crystal & symmetry & case & method & remark & surface energy [J/m^2] \\
\hline
rhombohedral ZrFe$_3$(11$\bar{2}$3) surface & #166 & - & r2SCAN & - & 2.49 \\
hexagonal Sc$_3$Ni$_2$In$_3$(21$\bar{3}$1) surface & #189 & ISPIN = 1 & r2SCAN & - & 1.36 \\
tetragonal Ti$_2$Pt(112) surface & #139 & - & r2SCAN & - & 2.17 \\
Zr2Ge & I4/mcm & (321) surface & r2SCAN & - & 2.10 \\
monoclinic ThTa$_2$O$_7$(20$\bar{1}$) surface & #12 & - & r²SCAN+rVV10 & - & 1.13 \\
beta-Ba$_2$TiO$_4$(110) surface & - & - & r²SCAN+rVV10 & - & 0.85 \\
rhombohedral SnSb$_2$Te$_4$(0001) surface & #166 & - & r²SCAN+rVV10 & - & 0.16 \\
ilmenite-type MgGeO$_3$(10$\bar{1}$7) surface & #148 & - & r²SCAN+U & - & 1.31 \\
orthorhombic BaAg$_2$(11$\bar{2}$2) surface & #74 & - & r2SCAN & - & 0.57 \\
Ni2Mn3O8 & P63mc & (10-13) surface & r²SCAN+U+rVV10 & may be polar & 1.49 \\
cubic Ta$_2$Co$_6$B(100) surface & #225 & - & r2SCAN & - & 2.89 \\
tetragonal TiMo$_7$(312) surface & #123 & - & r2SCAN & - & 3.11 \\
Zr$_2$CS MAX phase(10$\bar{1}$2) surface & - & - & PBEsol & - & 2.18 \\
tetragonal Ga$_4$SnSb$_2$Te(211) surface & #121 & - & r²SCAN+rVV10 & - & 0.67 \\
wurtzite BP(10$\bar{1}$0) surface & - & - & r2SCAN & - & 1.59 \\
rhombohedral BiSc$_3$Te$_2$(01$\bar{1}$2) surface & #166 & - & r²SCAN+rVV10 & - & 0.78 \\
Sc2HfSe4 & Cmmm & (201) surface & r2SCAN & - & 0.46 \\
Gd3ScO6 & Cmc21 & (310) surface & r²SCAN+rVV10 & - & 1.36 \\
hexagonal NaBa$_3$O(20$\bar{2}$1) surface & #194 & - & r2SCAN & perhaps lowered by a distortion & 0.26 \\
monoclinic CdAl$_4$O$_7$(31$\bar{1}$) surface & #15 & - & r2SCAN & - & 1.48 \\
orthorhombic FeCoSi(013) surface & #62 & - & r2SCAN & - & 1.84 \\
Ba2W2N5 & C2/m & (110) surface & r2SCAN & - & 0.81 \\
tetragonal Y$_4$Ge$_2$N(103) surface & #139 & - & r2SCAN & - & 1.12 \\
tetragonal SrNi$_2$Ge$_2$(001) surface & #139 & ISPIN = 1 & r2SCAN & - & 1.01 \\